First-principles data

compound; case; functional; remark; result
β-Si₃N₄(0001) surface with 6.0 NH₂ and 6.0 NH groups per nm²; "C atom (in C2F3O2, which has no bond to the surface; bonded to 3 F and C) of reacted CF3COOH (split into C2F3O2 (with no bond to the surface) and H (on N)), 0.67 nm⁻² coverage"; HSE06 ΔSCF on r2SCAN+rVV10 geometries; "its lab check passed, but had no case like this; other products may be lower"; core-level C 1s binding energy (from the vacuum level of the adsorbate-free surface, calibrated to one measured line) 296.27 eV
dehydrated a-SiO₂ surface carrying free OH groups (1.4 per nm²) alongside strained, exposed Si atoms; C atom (bonded to 3 H and S) of intact adsorbed MeSO3H, 0.69 nm⁻² coverage; HSE06 ΔSCF on r2SCAN+rVV10 geometries; "its lab check passed, but had no case like this; one small patch, and a learned potential made the glass; the surface is metastable, as it has a lower form; at best metastable, as a reacted form is lower"; core-level C 1s binding energy (from the vacuum level of the adsorbate-free surface, calibrated to one measured line) 292.32 eV
uncovered (0001) face of ruthenium; "C atom (in C11H13Hf; bonded to H, 2 C and Hf; one of 8 alike) of reacted HfCp2Me2 (split into C11H13Hf (on Ru) and CH3 (on Ru)), 0.99 nm⁻² coverage"; PBEsol ΔSCF on r2SCAN+rVV10 geometries; "its lab check passed, but had no case like this; other products may be lower; a charge-transfer final state, so the main line may lie higher"; core-level C 1s binding energy (from the Fermi level, calibrated to one measured line) 284.94 eV
bare α-Al2O3(0001); "C atom (bonded to 2 F and 2 C; one of 4 alike) of intact adsorbed octafluorocyclobutane, coverage 0.73 per nm²"; r2SCAN ΔSCF on r2SCAN+rVV10 geometries; "its lab check passed, but had no case like this; less sure, as electrons probably drifted into a level that the hole pulls down"; core-level C 1s binding energy (from the vacuum level of the adsorbate-free surface, calibrated to one measured line) 297.04 eV
bare Mo(110); C atom (bonded to H and 2 C, and to 2 Mo of the surface) of intact adsorbed aniline, coverage 0.89 per nm²; PBEsol ΔSCF on r2SCAN+rVV10 geometries; its lab check passed, but had no case like this; core-level C 1s binding energy (from the Fermi level, calibrated to one measured line) 284.73 eV
surface-hydroxylated m-HfO₂(1̄11) (2.3 OH_t and 2.3 OH_br per nm²); "C atom (bonded to 3 H and O; one of 4 alike) of intact adsorbed Hf(OMe)4, 0.76 nm⁻² coverage"; r2SCAN ΔSCF on r2SCAN+rVV10 geometries; "its lab check passed, but had no case like this; a bond of the surface opens"; core-level C 1s binding energy (from the vacuum level of the adsorbate-free surface, calibrated to one measured line) 291.16 eV
bare Si(100) in the p(2×2) buckled-dimer reconstruction; C atom (bonded to 3 C) of intact adsorbed Pt(MeCp)Me3, 0.85 nm⁻² coverage; r2SCAN ΔSCF on r2SCAN+rVV10 geometries; "its lab check passed, but had no case like this; partly dissociated, with a bond stretched by over 18%; at best metastable, as a reacted form is lower; less sure, as electrons probably drifted into a level that the hole pulls down"; core-level C 1s binding energy (from the vacuum level of the adsorbate-free surface, calibrated to one measured line) 289.52 eV
Ir(111), with a quarter layer of O in fcc hollows (2×2); C atom (bonded to 2 O and C, and to O of the surface) of intact adsorbed CF3COOH, coverage 0.98 per nm²; PBEsol ΔSCF on r2SCAN+rVV10 geometries; "its lab check passed, but had no case like this; at best metastable, as a reacted form is lower; a bond of the surface opens"; core-level C 1s binding energy (from the Fermi level, calibrated to one measured line) 287.76 eV
bare monoclinic ZrO2(-111); "C atom (bonded to 3 H and C; one of 2 alike) of intact adsorbed Ru(EtCp)2, coverage 0.75 per nm²"; r2SCAN ΔSCF on r2SCAN+rVV10 geometries; its lab check passed, but had no case like this; core-level C 1s binding energy (from the vacuum level of the adsorbate-free surface, calibrated to one measured line) 290.03 eV
gaseous (1,3-cyclohexadiene)(methylcyclopentadienyl)iridium (Ir(MeCp)(chd)); "C atom (bonded to H, 2 C and Ir; C-C 1.42 to 1.43 Å, C-Ir 2.27 Å; one of 2 alike), free molecule"; r2SCAN ΔSCF on r2SCAN+rVV10 geometries; its lab check passed, but lacked some of these elements; "core-level C 1s binding energy (from the vacuum level, calibrated to one measured line) 290.07 eV; core-level C 1s binding-energy shift (relative to C bonded to 4 H in gaseous CH4) -0.77 eV; initial-state part of the C 1s shift (relative to C bonded to 4 H in gaseous CH4) 1.07 eV; final-state (screening) part of the C 1s shift (relative to C bonded to 4 H in gaseous CH4) -1.84 eV"
bare RuAl(110); "C atom (bonded to O and Mo, and to 2 Ru and Al of the surface; one of 2 alike) of intact adsorbed Mo(CO)6, coverage 1.00 per nm²"; PBEsol ΔSCF on r2SCAN+rVV10 geometries; "its lab check passed, but had no case like this; at best metastable, as a reacted form is lower"; core-level C 1s binding energy (from the Fermi level, calibrated to one measured line) 285.43 eV
uncovered (111) face of copper; "C atom (in CH3S; bonded to 3 H and S; one of 2 alike) of reacted Me2S2 (split into 2 × CH3S (on Cu)), 1.14 nm⁻² coverage"; r2SCAN ΔSCF on r2SCAN+rVV10 geometries; "its lab check passed, but had no case like this; other products may be lower"; core-level C 1s binding energy (from the Fermi level, calibrated to one measured line) 284.52 eV
gaseous isopropoxodimethylaluminium (AlMe2(OiPr)); "C atom (bonded to 3 H and Al; one of 2 alike), free molecule"; PBEsol ΔSCF on r2SCAN+rVV10 geometries; its lab check passed, but lacked some of these elements; "core-level C 1s binding energy (from the vacuum level, calibrated to one measured line) 289.63 eV; core-level C 1s binding-energy shift (relative to C bonded to 4 H in gaseous CH4) -1.21 eV"
amorphous InGaZnO4 with 6.9 OH per nm²; "C atom (in C6H17N2OZr; bonded to 3 H and N; one of 2 alike) of the adsorbed product of the step O-Zr(NEtMe)3* + H2O → O-Zr(NEtMe)2(OH)* + HNEtMe (earlier: Zr(NEtMe)4 binds at O-H and loses NEtMe as HNEtMe), coverage 0.86 per nm²"; HSE06 ΔSCF on r2SCAN+rVV10 geometries; "its lab check passed, but had no case like this; one small patch, and a learned potential made the glass; the surface is metastable, as it has a lower form; the product may have lower forms"; core-level C 1s binding energy (from the vacuum level of the adsorbate-free surface, calibrated to one measured line) 290.56 eV
gaseous benzotriazole; "C atom (bonded to H and 2 C; C-C 1.38 to 1.41 Å; the higher in binding energy of 2 such), free molecule"; RPBE ΔSCF on r2SCAN+rVV10 geometries; -; "core-level C 1s binding energy (from the vacuum level, calibrated to one measured line) 290.50 eV; core-level C 1s binding-energy shift (relative to C bonded to 4 H in gaseous CH4) -0.34 eV"
TiN(111) slab capped by a complete O plane in place of the next N plane, with one O–H bond per three capping O atoms; C atom (bonded to O and 2 C, and to Ti of the surface) of intact adsorbed hexafluoroacetylacetone (enol), 1.08 nm⁻² coverage; PBEsol ΔSCF on r2SCAN+rVV10 geometries; "its lab check passed, but had no case like this; an idealized termination; a bond of the surface opens"; core-level C 1s binding energy (from the Fermi level, calibrated to one measured line) 285.67 eV